{"formula": "dissociation of adsorbed RuCl2(CO)3 into adsorbed RuCl(CO)3 and Cl on Al-precovered Ru(0001) (13.8 Al atoms per nm²)", "case": "1.02 nm² cell", "xc": "rev-vdW-DF2", "remark": "this method missed its lab check on clean surfaces' barriers; an adsorbed state may be short-lived; it may split as it lands", "activation barrier from the adsorbed reactant [eV]": 0.10}
{"formula": "loss of H from Rh(acac)(CO)2* to give Rh(CH3C(O)CHC(CH2)O)(CO)2* and H* on Rh(211) precovered by B at 11.2 per nm²", "case": "1.78 nm² cell, acac: acetylacetonate", "xc": "optB88-vdW//rev-vdW-DF2", "remark": "the same calculation in rev-vdW-DF2 missed its lab check on clean surfaces' barriers; the surface itself rearranges", "activation barrier from the adsorbed reactant [eV]": 0.66}
{"formula": "decomposition of surface-bound N2O to surface-bound NO and N on Ir(111) with 7.8 coadsorbed CO per nm²", "case": "1.03 nm² cell", "xc": "optB88-vdW//rev-vdW-DF2", "remark": "the same calculation in rev-vdW-DF2 missed its lab check on clean surfaces' barriers; the layer rearranges into a higher form than its reference, and a lower one may exist; the barrier may be too high, as the path starts above the reactants' lowest state", "activation barrier from the adsorbed reactant [eV]": 0.61}
{"formula": "the reaction chd* → cyclo[CH2CHCHCHCHCH]* + H* on Mo(110) precovered with 2.3 (Cp) per nm²", "case": "1.75 nm² cell, chd: 1,3-cyclohexadiene", "xc": "RPBE//rev-vdW-DF2", "remark": "the reactant is unbound in this method, so this means little", "activation barrier from the adsorbed reactant [eV]": 0.23}